First-principles data

the decomposition of chemisorbed or physisorbed CH3CCH to surface-bound CH2CCH and H on Al/Ir-terminated IrAl(110) was studied in optB88-vdW//rev-vdW-DF2 (remark: the same calculation in rev-vdW-DF2 missed its lab check), where its transition-state energy relative to the adsorbed reactant equals 1.22 eV and its saddle-point energy with respect to the gaseous reactant equals -1.33 eV.
Within r2SCAN-D4//PBE0-D3(BJ), the gas-phase reaction Hf(NMe2)3(StBu) → Hf(NMe2)3(SH) + Me2C=CH2 (remark: not checked against measurements) is found to have a ΔH^‡(298 K), single step of 188.1 kJ mol⁻¹.
Within DFT (r2SCAN), an O atom (bonded to 3 Ga; to 1 In and 3 Ga without the defect; 3.71 Å from the defect) at an O vacancy (charge +2; the missing O was bonded to 1 In and 2 Ga; nearest metals In at 1.9 Å, Ga at 2.0 Å, Ga at 2.1 Å, In at 3.3 Å and In at 3.4 Å) in a-InGaO (In:Ga = 1:2) (remark: not checked against measurements; a learned potential made the glass; includes a lasting rearrangement of the glass; without the cell's charged background, about 0.2 eV higher per unit of positive charge; with the core hole its sign may differ) is found to have an O 1s binding energy shift in the initial-state approximation, relative to the O mean in the pristine film of 0.48 eV and an initial-state chemical shift of the O 1s XPS binding energy from the same atom's defect-free value of 0.30 eV.
Cl segregant at the Ti-terminated Ir(111)/TiN(111) coincidence interface (most open Ir site, solute density 1/1.02 nm⁻², coincidence cell 16:13, twist 13.9°, ε(TiN) = 0.8%, 0.8%) was studied in DFT (r2SCAN) (remark: not checked against measurements; an idealized interface, with no sites tried inside the TiN), where its impurity segregation energy with respect to the substitutional position in bulk Ir (negative = attractive) equals -1.42 eV.